## one Cu atom on free-standing monolayer h-BN with a single B vacancy, at 2% biaxial tension
r2SCAN+rVV10 results
remark: not checked against measurements; leaving the opening costs more
barrier to pass through the sheet from where it lands: 0.66 eV

## dissociation of ReO2F3⁻ into ReOF3⁻ and O in the gas phase
ωB97M-V//ωB97X-D3(BJ) results
remark: not checked against measurements; far from the other functionals
dissociation energy at 0 K: 5.59 eV

## reaction GeH3(SH)(g) + e⁻ → GeH2(SH)(g) + H⁻(g)
ωB97M-V//ωB97X-D3(BJ) results
remark: not checked against measurements
thermochemical threshold energy at 0 K: 2.65 eV

## the gas-phase dissociative ionization e⁻ + AlMe2(iPr) → AlMe2 + iPr⁺ + 2 e⁻
B2GP-PLYP-D3(BJ)//ωB97X-D3(BJ) results
remark: not checked against measurements
thermochemical threshold energy at 0 K: 10.33 eV

## the reaction H2O* → OH* + H* on Ru(10-15) precovered with 1.8 acac per nm², 1.69 nm² cell, acac: acetylacetonate
harmonic transition-state theory on optB88-vdW//rev-vdW-DF2 results
remark: the same calculation in rev-vdW-DF2 missed its lab check on clean surfaces' barriers; the barrier may be far too high, as the path may not begin at the reactant's lowest pose
log10 of the forward rate constant in s⁻¹ (200 °C): 3.7
log10 of the forward rate constant in s⁻¹ (300 °C): 5.4
log10 of the forward rate constant in s⁻¹ (400 °C): 6.7
log10 of the backward rate constant in s⁻¹ (300 °C, per site at unit coverages): 0.1

## aqueous [HfF3(OH)2(H2O)]⁻, octahedral, singlet
B3LYP-D4/C-PCM with no outer waters results
shortest bond length from Hf to F: 2.023 Å
longest bond length from Hf to F: 2.038 Å
shortest bond length from Hf to hydroxide: 2.021 Å
longest bond length from Hf to hydroxide: 2.053 Å
bond length from Hf to water: 2.365 Å

## S vacancy near the interface of amorphous SiO2 on monolayer MoS2, 1.5 Å into the 2D MoS2 monolayer from interface 2, 3 Mo nearest neighbours
HSE06+D3(BJ) results
remark: one site in one model; a nearby site is lower; the defect moves or rebonds away from this site; not converged with the cell's size; a broken-symmetry spin state; this method missed its lab check
transition level above valence band of monolayer MoS2 (0/-1): 1.29 eV
transition level below conduction band of monolayer MoS2 (0/-1): 0.83 eV
transition level above valence band of amorphous SiO2 (0/-1): 4.07 eV
transition level below conduction band of amorphous SiO2 (0/-1): 3.40 eV

## OH-terminated amorphous Al2O3 (7.2 OH nm⁻²), O atom (bonded to C and Si, and to Al of the surface) of intact adsorbed SiMe3(OMe), surface concentration Γ = 0.90 nm⁻²
PBEsol ΔSCF on r2SCAN+rVV10 geometries results
remark: its lab check passed, but had no case like this; one small patch, and a learned potential made the glass; the surface is metastable, as it has a lower form
core-level O 1s binding energy (from the vacuum level of the adsorbate-free surface, calibrated to one measured line): 538.59 eV
core-level O 1s binding-energy shift (relative to the substrate's own line): 2.55 eV

## Ru(CO)4/RuSi(110) (CsCl-type, Ru/Si-terminated)
optB88-vdW//rev-vdW-DF2 results
remark: the same calculation in rev-vdW-DF2 missed its lab check
adsorption energy (negative if bound): -3.24 eV
formation energy (against Ru(s), CH4(g), H2O(g) and H2(g)): 5.33 eV

## diamond (C), substitutional lithium dopant (LiC), neutral charge state, spin magnetic moment 3 μ_B
r2SCAN results
remark: rough, as an atom is too loosely held to be harmonic
stretching force constant between Li and C (the nearest C): 15.5 eV/Å²
stretching force constant between Li and C (the 2nd to 4th nearest C): 14.0 eV/Å²

## an isolated pair of neutral Sb and Cs atoms, lowest electronic state found, spin-unrestricted
scalar-relativistic LDA results
remark: unlike r2SCAN's
net number of unpaired spins (0.6 Å apart): 2
net number of unpaired spins (0.9 Å apart): 2
net number of unpaired spins (2.6 Å apart): 0.00

## F atom elimination from SiF2Br upon gas-phase electron capture to leave the SiFBr⁻ anion
ωB97M-V//ωB97X-D3(BJ) results
remark: not checked against measurements
thermochemical threshold energy at 0 K: 3.59 eV

## amorphous InGaZnO_x (In/Ga/Zn molar ratio 1/1/4), O atom (bonded to 4 Zn; 3.62 Å from the defect) at an O vacancy holding two H (charge +2; as one H on metal and a hydroxyl; the missing O was bonded to 2 Ga and 1 Zn; nearest metals Ga at 1.8 Å, Zn at 1.9 Å, Ga at 2.0 Å, Ga at 3.2 Å and Ga at 3.4 Å)
HSE06 on r2SCAN geometries results
remark: such values missed their lab check; a learned potential made the glass
quadrupole coupling C_Q of ¹⁷O: 2.80 MHz

## rutile germanium dioxide (space group P42/mnm), cerium-on-germanium substitution
r2SCAN with HSE06 band edges + a polaron self-interaction correction results
remark: not checked against measurements
zero phonon line (electron capture at charge +1): 3.48 eV
relaxation energy (electron capture at charge +1): 1.15 eV
mean phonon energy (electron capture at charge +1): 68 meV
lower bound on the Huang Rhys factor (electron capture at charge +1): 17.0
classical barrier to nonradiative capture (electron capture at charge +1): 1.18 eV
emission width at 300 K (electron capture at charge +1): 0.71 eV

## gaseous Cu(NH2)(acac)⁺, singlet, cation of: (acetylacetonato)(amido)copper
ωB97X-D3(BJ) results
remark: a ground state's spin is unsure
Cu-N distance: 1.914 Å
shortest Cu-O distance (center to ligand): 1.803 Å
longest Cu-O distance (center to ligand): 1.848 Å
smallest N-Cu-O angle: 107 degrees
largest N-Cu-O angle: 154 degrees
O-Cu-O angle: 99 degrees

## Si_W in free-standing monolayer WSi2N4
r2SCAN+rVV10+SOC results
remark: such values missed their lab check
transition level above valence band (+1/0): -0.06 eV
transition level below conduction band (+1/0): 2.29 eV
transition level relative to the vacuum level (+1/0): -5.28 eV
transition level above valence band (0/-1): 0.81 eV
transition level below conduction band (0/-1): 1.42 eV
transition level relative to the vacuum level (0/-1): -4.41 eV

## amorphous InGaZnO_x (In/Ga/Zn molar ratio 3/2/1), In atom (bonded to 5 O; 3.13 Å from the defect) at interstitial H (charge +1; as a hydroxyl; nearest metals In at 2.6 Å, Ga at 2.6 Å, In at 2.8 Å, In at 3.1 Å and In at 3.1 Å)
r2SCAN results
remark: such values missed their lab check, which had only other elements; a learned potential made the glass; includes a lasting rearrangement of the glass
quadrupole coupling C_Q of ¹¹⁵In: -206 MHz
field-gradient asymmetry η: 0.45

## TiN(111) with θ(O) = 1 at the next N sites and θ(H) = 1/3 on top of the O, full inhibitor layer of butylphosphonic acid (bound by BuPO3H2 → BuPO3H2*), in-plane cell area 1.62 nm², areal density of 4.9 molecules/nm²
r2SCAN+rVV10 results
remark: some protons have moved
fraction of the surface covered by the molecules' van der Waals spheres: 1
diameter of the widest opening: 0.2 Å
mean height of the molecules' top atoms above the surface: 8.9 Å

## clean (111) surface of copper, O atom (bonded to O, and to 2 Cu of the surface; one of 2 alike) of intact adsorbed O2, surface concentration Γ = 1.14 nm⁻²
RPBE ΔSCF on r2SCAN+rVV10 geometries results
remark: not checked against measurements
core-level O 1s binding-energy shift (relative to O bonded to 2 H in gaseous H2O, after adding the adsorbate-free surface's work function): -5.01 eV

## the second transition state in the aqueous cleavage of the Ta-N bond of TaO(OH)2-NHTaO(OH)2 (a cluster model of the oxidised surface of a nitride of Ta) by HO2⁻ (keeping its O-O bond), 3 further explicit waters, etchant at 1 mol/L, a path on which the metal first binds the new group; at this point: Ta-N breaks
B3LYP-D4/C-PCM results
Ta-N distance (bond to the leaving group): 3.352 Å
magnitude of the imaginary frequency: 42 cm-1

## CH3O/γ-TiAl(110) (Al-terminated), 1.37 nm² of surface per periodic cell
rev-vdW-DF2 results
work function (8.8 per nm²): 2.60 eV
mean Bader charge per adsorbate (8.8 per nm²): -0.96 e

## gaseous SiMe2(NMe2), name: (dimethylamido)dimethylsilicon
B2GP-PLYP-D3(BJ)//ωB97X-D3(BJ) results
remark: not checked against measurements
vertical ionization energy: 6.36 eV
adiabatic ionization energy: 5.37 eV
vertical electron affinity: 0.12 eV
adiabatic electron affinity: 0.74 eV
anion vertical detachment energy: 1.52 eV

## Al/Cl/Si(100)-(2×1) (single Al adatom, one Cl per dimer atom)
r2SCAN+rVV10 results
remark: a lower site between the capping atoms may have been missed; may depend on the cell and k-mesh
distance to the nearest Cl atom (at its lowest site): 2.82 Å
height above the clean surface's outermost atom (at its lowest site): -0.96 Å
Bader charge (at its lowest site): 0.94 e
magnitude of its Hirshfeld spin moment (at its lowest site): 0.00 μB

## clean monoclinic ZrO2(-111) surface, surface Zr atom (bonded to 6 O, and to 2 F of the adsorbate; 0.4 Å below the adsorbate-free surface's top heavy atom) beside reacted XeF2 (split into Xe (on Zr) and 2 × F (on Zr)), surface concentration Γ = 0.75 nm⁻²
PBEsol ΔSCF on r2SCAN+rVV10 geometries results
remark: its lab check passed, but had no case like this; other products may be lower; less sure for a transition metal in a compound
core-level Zr 3d5/2 binding-energy shift (relative to the substrate's own line): 0.08 eV